Formula  Space group  System  Theory  Remark  Result
SO$_{3}$  P2$_{1}$/c  under uniaxial strain of +1% in the [001] direction  SevenNet-0+D3(BJ) (machine-learned potential)  -  elastic strain energy 0.069 meV atom⁻¹; tension-positive uniaxial stress 0.190 GPa
Sn$_{3}$S$_{4}$Te$_{2}$  P3m1  (0001) plane strained biaxially by -1%  rev-vdW-DF2  -  V/N 25.5 A^3/atom
Sr$_{2}$Zn$_{3}$Ga$_{4}$Si  P$\bar{4}$m2  (001) plane strained biaxially by +0.8%  PBEsol  doubtful  density of states within about 0.2 eV of the Fermi energy 0.276 states/eV per atom; elastic strain energy 0.626 meV atom⁻¹
Tl$_{2}$Ga$_{2}$S$_{3}$Se  R3m  -  HSE06+D3(BJ)  -  electron band mass 0.13 m_e
GaLuO$_{3}$  R3m  -  PBEsol  -  lowest ω$_{opt}$(Γ) (< 0 if imaginary) 60.49 cm^-1; average ε$_{∞}$ 5.078; direction-averaged n(0) 2.253
Co$_{2}$Sn$_{3}$  P6$_{3}$/mmc  -  PET-OMat-S (machine-learned potential)  without LO-TO splitting  highest optical phonon frequency at Γ 199 cm^-1
Nb$_{3}$Ru$_{4}$In  R$\bar{3}$m  (0001) plane strained biaxially by +1.5%  PBEsol  -  computed electronic band gap 0.00 eV
GeMg$_{4}$O$_{5}$  I4/mmm  under 20 GPa  r2SCAN  -  reflectance at 589 nm 13.20 %; real refractive index (193 nm) 1.913; optical extinction coefficient at a wavelength of 193 nm 0.243